- Kr in Fm-3m: HSE06+D3 ν_H 0.271
- YIn3N4 (yttrium indium nitride) in Pm-3m, at the lattice parameters of ScIn3N4: r2SCAN ν_H 0.263, longitudinal acoustic velocity (polycrystalline average) 7.055 km/s, polycrystalline shear wave velocity 4.001 km/s, θ_D from elastic constants 572.1 K
- intermetallic MnPd2Ni in P4/mmm: LDA (remark: not the ground state) ν_H 0.346, longitudinal acoustic velocity (polycrystalline average) 4.877 km/s, polycrystalline shear wave velocity 2.365 km/s, θ_D from elastic constants 337.6 K
- ZrRuFeSi (zirconium ruthenium iron silicide) in F-43m: PBEsol ν_H 0.303, longitudinal acoustic velocity (polycrystalline average) 6.608 km/s, polycrystalline shear wave velocity 3.512 km/s, θ_D from elastic constants 488.8 K
- Cs2ScRuO6 (cesium scandium ruthenium oxide) in Fm-3m: r2SCAN ν_H 0.299, longitudinal acoustic velocity (polycrystalline average) 5.936 km/s, polycrystalline shear wave velocity 3.176 km/s, θ_D from elastic constants 438.0 K
- Li2Ti3NbO8 (lithium titanium niobium oxide) in P4332: r2SCAN ν_H 0.306, longitudinal acoustic velocity (polycrystalline average) 7.236 km/s, polycrystalline shear wave velocity 3.822 km/s, θ_D from elastic constants 574.7 K
- Ti7GaN2 (titanium gallium nitride) in Fm-3m: r2SCAN ν_H 0.317, longitudinal acoustic velocity (polycrystalline average) 7.254 km/s, polycrystalline shear wave velocity 3.757 km/s, θ_D from elastic constants 518.7 K
- K2NaFeBr6 in Fm-3m: PBEsol (remark: not the ground state) ν_H 0.386, longitudinal acoustic velocity (polycrystalline average) 2.759 km/s, polycrystalline shear wave velocity 1.189 km/s, θ_D from elastic constants 128.2 K
- intermetallic Mo7Ru in Im-3m: HISS ν_H 0.314, longitudinal acoustic velocity (polycrystalline average) 6.707 km/s, polycrystalline shear wave velocity 3.496 km/s, θ_D from elastic constants 471.5 K
- intermetallic CdGa7 in Fm-3m: GAM ν_H 0.314
- Pb2NbIrO6 (lead niobium iridium oxide) in Fm-3m: PBEsol ν_H 0.410, longitudinal acoustic velocity (polycrystalline average) 4.955 km/s, polycrystalline shear wave velocity 1.934 km/s, θ_D from elastic constants 279.9 K
- intermetallic CaZrIrAl in F-43m: WC ν_H 0.323, longitudinal acoustic velocity (polycrystalline average) 4.882 km/s, polycrystalline shear wave velocity 2.494 km/s, θ_D from elastic constants 318.4 K
- Mg6SnO8 (magnesium tin oxide) in Fm-3m: r2SCAN ν_H 0.209, longitudinal acoustic velocity (polycrystalline average) 8.133 km/s, polycrystalline shear wave velocity 4.934 km/s, θ_D from elastic constants 745.5 K
- intermetallic Pt7Pb in Fm-3m, at the lattice parameters of Pt7Ge: r2SCAN ν_H 0.406, longitudinal acoustic velocity (polycrystalline average) 4.328 km/s, polycrystalline shear wave velocity 1.721 km/s, θ_D from elastic constants 233.8 K
- HfMnIrGe in F-43m: PBEsol ν_H 0.344, longitudinal acoustic velocity (polycrystalline average) 4.784 km/s, polycrystalline shear wave velocity 2.330 km/s, θ_D from elastic constants 320.4 K
- Cs2KCrF6 in Fm-3m: HSEsol ν_H 0.287, longitudinal acoustic velocity (polycrystalline average) 3.911 km/s, polycrystalline shear wave velocity 2.138 km/s, θ_D from elastic constants 272.3 K
- intermetallic TaMo2 in Fd-3m, at the lattice parameters of TaCr2: r2SCAN ν_H 0.432, longitudinal acoustic velocity (polycrystalline average) 6.420 km/s, polycrystalline shear wave velocity 2.214 km/s, θ_D from elastic constants 313.5 K
- Mg6PbO8 (magnesium lead oxide) in Fm-3m: vdW-DF-cx ν_H 0.210, longitudinal acoustic velocity (polycrystalline average) 6.994 km/s, polycrystalline shear wave velocity 4.237 km/s, θ_D from elastic constants 625.6 K
- intermetallic Ta7Ir in Im-3m: r2SCAN ν_H 0.393, longitudinal acoustic velocity (polycrystalline average) 4.100 km/s, polycrystalline shear wave velocity 1.723 km/s, θ_D from elastic constants 224.2 K
- Rb2MgMnF6 (rubidium magnesium manganese fluoride) in Fm-3m, FM: PBEsol ν_H 0.278, longitudinal acoustic velocity (polycrystalline average) 5.337 km/s, polycrystalline shear wave velocity 2.961 km/s, θ_D from elastic constants 406.2 K
- ScMnGe (scandium manganese germanide) in I4/mmm: r2SCAN ν_H 0.195, longitudinal acoustic velocity (polycrystalline average) 5.578 km/s, polycrystalline shear wave velocity 3.434 km/s, θ_D from elastic constants 431.4 K
- intermetallic BaCuZn3 in Pm-3m, at the lattice parameters of BaPtZn3: PBEsol ν_H 0.251, longitudinal acoustic velocity (polycrystalline average) 3.354 km/s, polycrystalline shear wave velocity 1.933 km/s, θ_D from elastic constants 224.8 K
- Cs2LiSbCl6 in Fm-3m: PBEsol ν_H 0.276, longitudinal acoustic velocity (polycrystalline average) 3.337 km/s, polycrystalline shear wave velocity 1.858 km/s, θ_D from elastic constants 202.7 K
- NbIrCu4 in F-43m: r2SCAN ν_H 0.314, longitudinal acoustic velocity (polycrystalline average) 5.446 km/s, polycrystalline shear wave velocity 2.838 km/s, θ_D from elastic constants 405.9 K